| crystal | space group | theory | result |
|---|---|---|---|
| barium beryllium oxide BaBe$_2$O$_3$ | Cmcm, No. 63 | DFT-r2SCAN | mean atomic volume 11.8 Å^3/atom |
| ordered Mg$_{0.8}$Cd$_{0.2}$O | R-3m, No. 166 | HSE06 with spin-orbit coupling where it matters, over all directions | average electron effective mass 0.51 m_0 |